Computed values

HSE06 predicts that the S_Sb defect (site 2 of 2) in Ga2PSb [P3m1] (1 in 8) has a calculated HOMO-LUMO gap of 0.000 eV. HSE06 predicts that the P_As defect (site 4 of 4) in In7GaAs4Sb4 [Pm] (1 in 8) has a calculated HOMO-LUMO gap of 0.016 eV. LDA predicts that the Co_Cu defect (2-fold site) in CuSbS2 [P-1] (1 in 8) has a calculated HOMO-LUMO gap of 0.000 eV. PBEsol gives Zn substituting for Al (next to 4 Sb) in GaAl2PSb2 [P3m1] (1 in 18) a calculated HOMO-LUMO gap of 0.000 eV. optB88-vdW predicts that Sr4Bi2O [P21/m] has a calculated HOMO-LUMO gap of 0.137 eV. PBEsol+D3 gives the Hg_i^{×} defect in HgSe [Pnma] (32-atom cell) a calculated HOMO-LUMO gap of 0.000 eV. LDA gives Cd2Zn3O5 [Imm2] a calculated HOMO-LUMO gap of 0.166 eV. evGW0@r²SCAN gives the Tl_Si defect (site 1 of 2) in beta-B3Si (1 in 16) a calculated HOMO-LUMO gap of 0.732 eV. HSE06 predicts that the v_Ga^{×} defect (site 1 of 2) in Ga3AlP2Sb2 [Amm2] (32-atom cell) has a calculated HOMO-LUMO gap of 0.000 eV. r2SCAN predicts that the Ga_In^{×} defect (site 1 of 2) in In2Ga5Sb7 [P1] (28-atom cell) has a calculated HOMO-LUMO gap of 0.123 eV. HSE06 gives a neutral Se vacancy (site 3 of 3) in Pb8Se3Te5 [Pmm2] (32-atom cell) (remark: doubtful) a calculated HOMO-LUMO gap of 0.488 eV. r2SCAN gives Hg4Zn2Se3Te3 [P3m1] a calculated HOMO-LUMO gap of 0.000 eV. PBEsol predicts that the Bi_Sb defect (site 4 of 5) in In7PAsSb5 [P1] (1 in 10) has a calculated HOMO-LUMO gap of 0.000 eV. rVV10 gives BiAt [C2/m] a calculated HOMO-LUMO gap of 0.067 eV. r²SCAN+rVV10 predicts that a neutral Nb vacancy in Nb6Mn3O11 [P-3m1] (40-atom cell) (remark: not the ground state) has a calculated HOMO-LUMO gap of 0.141 eV. HSE06 gives a neutral Ga vacancy (site 2 of 4) in Ga4Al4As7Sb [Cm] (32-atom cell) a calculated HOMO-LUMO gap of 0.000 eV. HSE06 gives the Va_Ta^{×} defect in VTaO4 [C2/m] (36-atom cell) a calculated HOMO-LUMO gap of 1.006 eV, a total magnetization of the cell of 7 μ_B and a maximum spin magnetic moment on a single atom of 1.556 μ_B. LDA predicts that the Co_Cu defect in CaCu2SiS4 [I-42m] (1 in 8) has a calculated HOMO-LUMO gap of 0.000 eV. LDA predicts that the v_Ca^{×} defect in CaMg2MnSe4 [Fmmm] (32-atom cell) has a calculated HOMO-LUMO gap of 0.187 eV. r2SCAN gives the La_In^{×} defect in SrLaIn [P6_3/mmc] (36-atom cell) a calculated HOMO-LUMO gap of 0.000 eV. HSE06 predicts that the v_Ga^{×} defect (site 3 of 4) in In3Ga4AsSb6 [Cm] (42-atom cell) has a calculated HOMO-LUMO gap of 0.000 eV. r2SCAN predicts that the v_O^{×} defect (3-fold site) in Sr2FeAs2O6 [C2/m] (33-atom cell) has a calculated HOMO-LUMO gap of 0.781 eV. r2SCAN predicts that Cu substituting for Mg (4-fold site) in Mg2SiO4 [Cmc21] (1 in 20) has a calculated HOMO-LUMO gap of 1.860 eV. r2SCAN predicts that the Be_Al defect (next to 2 N) in Ga3Al2N2As3 [Cm] (1 in 8) has a calculated HOMO-LUMO gap of 0.000 eV.